Calculations on a neutral As atom on N's site in clean InN(0001) surface with indium adatoms in a (2×2) arrangement (in-plane supercell area 1.30 nm²) with r2SCAN+rVV10 (remark: this method missed its lab check) yield a segregation energy from the sixth atomic layer to the second atomic layer, negative if favourable of -1.01 eV.

With HSE06-D3(BJ)//r2SCAN+rVV10, we obtain for a neutral P atom on N's site in H-covered AlN(0001) (H on three top atoms in four, 1.00 nm² cell) (remark: r2SCAN+rVV10 missed its lab check; includes a rearrangement of the surface) a segregation energy from the sixth atomic layer to the second atomic layer (negative if favourable) of -1.99 eV.